According to CCSD(T)//ωB97X-D3(BJ), the gas-phase ion-pair formation e⁻ + SiFI2 → SiFI⁺ + I⁻ + e⁻ (remark: not checked against measurements) has a thermochemical threshold at 0 K of 7.80 eV.

At the r2SCAN-D4//ωB97X-D3(BJ) level, the gas-phase dissociative ionization e⁻ + BBr → B⁺ + Br + 2 e⁻ (remark: not checked against measurements) shows a thermochemical threshold at 0 K of 13.20 eV.

At the B2GP-PLYP-D3(BJ)//ωB97X-D3(BJ) level, the gas-phase dissociative electron attachment e⁻ + MoO(acac)2 → Mo(acac)2 + O⁻ (acac: acetylacetonato) (remark: not checked against measurements) shows a thermochemical threshold at 0 K of 4.88 eV.

At the r2SCAN-D4//ωB97X-D3(BJ) level, the reaction HfF(NH2)(g) + e⁻ → Hf(NH2)(g) + F⁻(g) (remark: not checked against measurements; the spin-orbit correction may lower a closed shell slightly too much) shows a thermochemical threshold at 0 K of 3.64 eV.

According to r2SCAN-D4//ωB97X-D3(BJ), the gas-phase dissociative ionization e⁻ + HfEt(NMe2)3 → Hf(NMe2)3 + C2H5⁺ + 2 e⁻ (remark: not checked against measurements) has a thermochemical threshold at 0 K of 11.23 eV.

According to ωB97M-V//ωB97X-D3(BJ), the gas-phase ion-pair formation e⁻ + EtCpH → C7H9⁺ (SMILES C[CH]C1=CC=CC1) + H⁻ + e⁻ (parent molecule: 1-ethylcyclopentadiene) (remark: not checked against measurements) has a thermochemical threshold at 0 K of 9.11 eV.

At the r2SCAN-D4//ωB97X-D3(BJ) level, the gas-phase dissociative electron attachment e⁻ + BMe2(OiPr) → BMe(OiPr)⁻ + CH3 (remark: not checked against measurements) shows a thermochemical threshold at 0 K of 4.02 eV.

According to r2SCAN-D4//ωB97X-D3(BJ), the gas-phase dissociative ionization e⁻ + Ta(NEt)H3 → TaH3⁺ + NEt + 2 e⁻ (remark: not checked against measurements) has a thermochemical threshold at 0 K of 14.25 eV.

According to PBE0-D3(BJ)//ωB97X-D3(BJ), the gas-phase ion-pair formation e⁻ + Mo(allyl)2 → Mo(allyl)⁺ + allyl⁻ + e⁻ (remark: not checked against measurements; a ground state's spin is unsure) has a thermochemical threshold at 0 K of 8.74 eV.

At the PBE0-D3(BJ)//ωB97X-D3(BJ) level, the reaction MoO2HCl(g) + e⁻ → MoO2H(g) + Cl⁻(g) (remark: not checked against measurements) shows a thermochemical threshold at 0 K of 0.94 eV.

According to CCSD(T)//ωB97X-D3(BJ), the gas-phase dissociative electron attachment e⁻ + Bi(OMe) → Bi⁻ + OCH3 (remark: not checked against measurements) has a thermochemical threshold at 0 K of 1.11 eV.

According to CCSD(T)//ωB97X-D3(BJ), the gas-phase ion-pair formation e⁻ + SnMeCl3 → SnMeCl2⁺ + Cl⁻ + e⁻ (remark: not checked against measurements) has a thermochemical threshold at 0 K of 8.07 eV.

According to r2SCAN-D4//ωB97X-D3(BJ), the reaction SiBrI(g) + e⁻ → SiBr(g) + I⁻(g) (remark: not checked against measurements) has a thermochemical threshold at 0 K of -0.08 eV.

At the ωB97M-V//ωB97X-D3(BJ) level, the gas-phase DI channel e⁻ + CHF2CHF2 → 2e⁻ + CHF2CF2⁺ + H (parent molecule: 1,1,2,2-tetrafluoroethane) shows a thermochemical threshold at 0 K of 13.16 eV.

According to ωB97M-V//ωB97X-D3(BJ), the fragmentation of an isolated SnF(NH2) molecule into SnF⁻ and NH2 upon electron attachment (remark: not checked against measurements) has a thermochemical threshold at 0 K of 2.28 eV.

At the PBE0-D3(BJ)//ωB97X-D3(BJ) level, the SiH3⁻ + SiH3CH2CH2 fragmentation channel in DEA to gaseous (CH2SiH3)2 (parent molecule: 1,4-disilabutane) (remark: not checked against measurements) shows a thermochemical threshold at 0 K of 2.03 eV.